[PET-OMAD-S+D3(BJ) (machine-learned potential)] rhombohedral Al3 Ga1 In3 N7 in #160: compression modulus = 167 GPa
[PBEsol] La2RhCuB2N2 in P-4m2: compression modulus = 165 GPa
[PET-OMat-S (machine-learned potential)] cubic Al1 Co1 Rh1 in #216: compression modulus = 134 GPa
[PBEsol] C15 HfFe₂: compression modulus = 184 GPa
[SevenNet-l3i5 (machine-learned potential)] FeAuBi4 in P2/m: compression modulus = 64 GPa
[PET-OMat-S (machine-learned potential)] L12 TiNi₃: compression modulus = 194 GPa
[PBEsol] tetragonal Co1 Cu1 Pt2 in #123: compression modulus = 239 GPa
[PET-OMat-S (machine-learned potential)] triclinic Al1 Au2 Cu1 Te4 in #1: compression modulus = 52 GPa